Task: estimate the r2SCAN result for La2Ni3RuSn4 (P-4m2) (remark: metallic, and in good metals electrons carry most of the heat).
Answer: bulk-to-shear modulus ratio 2.51, longitudinal sound velocity 4.45 km/s, transverse elastic wave velocity v<sub>t</sub> 2.27 km/s, average sound velocity 2.54 km/s, characteristic Debye temperature Θ 276 K and minimal lattice thermal conductivity (k<sub>min</sub>) 0.66 W/mK

Q: What does r2SCAN give for orthorhombic BaSrPt<sub>2</sub>Ga<sub>4</sub> intermetallic (Amm2, orthorhombic) (remark: metallic, and in good metals electrons carry most of the heat)?
A: The bulk-to-shear modulus ratio is 2.43, the longitudinal sound velocity is 3.48 km/s, the transverse elastic wave velocity v<sub>t</sub> is 1.80 km/s, the average sound velocity is 2.01 km/s, the characteristic Debye temperature Θ is 211 K and the minimal lattice thermal conductivity (k<sub>min</sub>) is 0.49 W/mK.

Q: What does r2SCAN give for Y5Zn2Te (I4/mcm) (remark: metallic, and in good metals electrons carry most of the heat)?
A: The bulk-to-shear modulus ratio is 1.69, the longitudinal sound velocity is 4.26 km/s, the transverse elastic wave velocity v<sub>t</sub> is 2.45 km/s, the average sound velocity is 2.72 km/s, the characteristic Debye temperature Θ is 272 K and the minimal lattice thermal conductivity (k<sub>min</sub>) is 0.57 W/mK.

Q: What does r2SCAN+rVV10 give for triclinic C<sub>10</sub>H<sub>5</sub>ClO<sub>3</sub> (P-1, triclinic)?
A: The bulk-to-shear modulus ratio is 2.15, the longitudinal sound velocity is 3.69 km/s, the transverse elastic wave velocity v<sub>t</sub> is 1.98 km/s, the average sound velocity is 2.21 km/s, the characteristic Debye temperature Θ is 301 K and the minimal lattice thermal conductivity (k<sub>min</sub>) is 0.89 W/mK.

Task: estimate the r2SCAN+U result for BaNiRu2O8 (C2/m).
Answer: bulk-to-shear modulus ratio 2.23, longitudinal sound velocity 3.71 km/s, transverse elastic wave velocity v<sub>t</sub> 1.97 km/s, average sound velocity 2.20 km/s, characteristic Debye temperature Θ 263 K and minimal lattice thermal conductivity (k<sub>min</sub>) 0.69 W/mK

Q: What does r2SCAN give for Sc2PtSi2 (C2/m) (remark: metallic, and in good metals electrons carry most of the heat)?
A: The bulk-to-shear modulus ratio is 2.07, the longitudinal sound velocity is 5.70 km/s, the transverse elastic wave velocity v<sub>t</sub> is 3.09 km/s, the average sound velocity is 3.45 km/s, the characteristic Debye temperature Θ is 397 K and the minimal lattice thermal conductivity (k<sub>min</sub>) is 0.99 W/mK.

Task: estimate the r2SCAN result for Y4MgZnAl2 (R-3m) (remark: metallic, and in good metals electrons carry most of the heat).
Answer: bulk-to-shear modulus ratio 1.47, longitudinal sound velocity 5.23 km/s, transverse elastic wave velocity v<sub>t</sub> 3.12 km/s, average sound velocity 3.45 km/s, characteristic Debye temperature Θ 356 K and minimal lattice thermal conductivity (k<sub>min</sub>) 0.77 W/mK

Task: estimate the r2SCAN+U result for triclinic copper iron chromium oxide CuFeCr<sub>2</sub>O<sub>7</sub> (P1, triclinic).
Answer: bulk-to-shear modulus ratio 2.02, longitudinal sound velocity 6.13 km/s, transverse elastic wave velocity v<sub>t</sub> 3.35 km/s, average sound velocity 3.73 km/s, characteristic Debye temperature Θ 490 K and minimal lattice thermal conductivity (k<sub>min</sub>) 1.4 W/mK

Q: What does r2SCAN+rVV10 give for tetragonal In<sub>5</sub>AgSe<sub>4</sub>S<sub>4</sub> (P-42m, tetragonal)?
A: The bulk-to-shear modulus ratio is 2.30, the longitudinal sound velocity is 3.30 km/s, the transverse elastic wave velocity v<sub>t</sub> is 1.73 km/s, the average sound velocity is 1.93 km/s, the characteristic Debye temperature Θ is 192 K and the minimal lattice thermal conductivity (k<sub>min</sub>) is 0.42 W/mK.

Q: What does r2SCAN give for CaNi2Ga2 (P4/nmm) (remark: metallic, and in good metals electrons carry most of the heat)?
A: The bulk-to-shear modulus ratio is 4.09, the longitudinal sound velocity is 4.63 km/s, the transverse elastic wave velocity v<sub>t</sub> is 1.99 km/s, the average sound velocity is 2.25 km/s, the characteristic Debye temperature Θ is 263 K and the minimal lattice thermal conductivity (k<sub>min</sub>) is 0.74 W/mK.

Q: What does r2SCAN give for tetragonal Sc<sub>2</sub>ZrGa<sub>2</sub> intermetallic (P4/mbm, tetragonal) (remark: metallic, and in good metals electrons carry most of the heat)?
A: The bulk-to-shear modulus ratio is 1.65, the longitudinal sound velocity is 5.53 km/s, the transverse elastic wave velocity v<sub>t</sub> is 3.20 km/s, the average sound velocity is 3.55 km/s, the characteristic Debye temperature Θ is 388 K and the minimal lattice thermal conductivity (k<sub>min</sub>) is 0.89 W/mK.

Task: estimate the r2SCAN result for hexagonal lutetium germanide Lu<sub>5</sub>Ge<sub>3</sub> (P6<sub>3</sub>/mcm, hexagonal) (remark: metallic, and in good metals electrons carry most of the heat).
Answer: bulk-to-shear modulus ratio 1.29, longitudinal sound velocity 4.13 km/s, transverse elastic wave velocity v<sub>t</sub> 2.55 km/s, average sound velocity 2.82 km/s, characteristic Debye temperature Θ 296 K and minimal lattice thermal conductivity (k<sub>min</sub>) 0.64 W/mK

Q: What does r2SCAN give for orthorhombic lanthanum palladium arsenide LaPd<sub>5</sub>As<sub>2</sub> (Immm, orthorhombic) (remark: metallic, and in good metals electrons carry most of the heat)?
A: The bulk-to-shear modulus ratio is 5.24, the longitudinal sound velocity is 4.20 km/s, the transverse elastic wave velocity v<sub>t</sub> is 1.64 km/s, the average sound velocity is 1.85 km/s, the characteristic Debye temperature Θ is 211 K and the minimal lattice thermal conductivity (k<sub>min</sub>) is 0.61 W/mK.

Task: estimate the r2SCAN+U result for elpasolite CrNaK<sub>2</sub>F<sub>6</sub>.
Answer: bulk-to-shear modulus ratio 1.68, longitudinal sound velocity 5.43 km/s, transverse elastic wave velocity v<sub>t</sub> 3.12 km/s, average sound velocity 3.47 km/s, characteristic Debye temperature Θ 429 K and minimal lattice thermal conductivity (k<sub>min</sub>) 1.1 W/mK

Task: estimate the r2SCAN result for tetragonal Y<sub>5</sub>Au<sub>4</sub>Zn intermetallic (P4/mmm, tetragonal) (remark: metallic, and in good metals electrons carry most of the heat).
Answer: bulk-to-shear modulus ratio 2.46, longitudinal sound velocity 3.79 km/s, transverse elastic wave velocity v<sub>t</sub> 1.95 km/s, average sound velocity 2.18 km/s, characteristic Debye temperature Θ 228 K and minimal lattice thermal conductivity (k<sub>min</sub>) 0.53 W/mK

Q: What does r2SCAN give for cubic V<sub>6</sub>PtIn intermetallic (Pm-3, cubic) (remark: metallic, and in good metals electrons carry most of the heat)?
A: The bulk-to-shear modulus ratio is 1.82, the longitudinal sound velocity is 5.49 km/s, the transverse elastic wave velocity v<sub>t</sub> is 3.09 km/s, the average sound velocity is 3.44 km/s, the characteristic Debye temperature Θ is 419 K and the minimal lattice thermal conductivity (k<sub>min</sub>) is 1.1 W/mK.